Simulation summary

HSE06 run on V_O + 2 F near the m-HfO2(001)/a-SiO2 interface, 5.9 Å from interface 1 in m-HfO2 (remark: one site in one model; involves a charge at which the stack's own anions bond to each other; its depth differs with its charge; this method missed its lab check) finished: thermodynamic transition level ε(+2/+1) referenced to the valence band maximum of monoclinic HfO2 = 1.29 eV